At the WC level, VZn3Pt5 (#44) (remark: doubtful: it includes the strain energy of another functional's geometry) shows an energy of mixing from VZn8 and VPt8 in the I4/mmm structure of -236.2 meV/atom.